Q: What does DFT (r2SCAN) give for an O vacancy near the interface of HfO2 on Ge(001) (0.4 Å into the amorphous HfO2 from interface 1, the upper (001) face of Ge against HfO2, total charge 0, reaction: the O vacancy + H2 → 2 H on its cations) (remark: one path at one site in one model; the bonds that change differ from those named; not checked against measurements)?
A: The forward barrier is 1.35 eV, the reverse barrier is 1.81 eV and the reaction energy (final less initial state) is -0.46 eV.

Q: What does r²SCAN+rVV10//rev-vdW-DF2 give for Al(C2H5)3 adsorbed on Al-terminated RuAl(100) precovered with 2.5 Me-amd per nm² (1.61 nm² cell, Me-amd: N,N'-dimethylacetamidinate) (remark: the same calculation in rev-vdW-DF2 missed its lab check on clean surfaces)?
A: The adsorption energy (negative if bound) is -1.28 eV.

Task: estimate the r²SCAN with half a core hole result for an O atom (neighbours Ga at 1.84 Å (which has 5 O), Ga at 1.87 Å (4 O), Ga at 1.97 Å (6 O)) in amorphous In-Ga oxide (In:Ga = 1:5) (defect-free, quenched sample 8, 1 eV broadening, energy scale calibrated to ZnO's measured peak) (remark: such values missed their lab check; a learned potential made the glass).
Answer: onset of the O K-edge absorption (where the cross-section reaches 0.25 Mb) 533.38 eV, centroid of the O K-edge absorption (over 528 to 548 eV) 539.37 eV, peak energy of the O K-edge absorption (1st of 3 peaks) 535.4 eV, peak energy of the O K-edge absorption (2nd of 3 peaks) 538.6 eV and peak energy of the O K-edge absorption (3rd of 3 peaks) 546.9 eV

Task: estimate the ωB97M-V/SMD//B3LYP-D4 result for the aqueous cleavage of the Si-Si bond of SiF-Si at a corner of a ten-atom cage cut from silicon and capped with H, as on a (111) face (a cluster model of silicon) by water (helped by NH3) (3 further explicit waters, etchant at 1 mol/L, associative path) (remark: this method missed its lab check; the change with temperature is unreliable).
Answer: Gibbs energy barrier at 80 °C (largest rise from the reactants or any minimum reached first) 61.0 kJ/mol and log10 of the Eyring rate per bond in s⁻¹ (80 °C, 1 mol/L of etchant) 3.8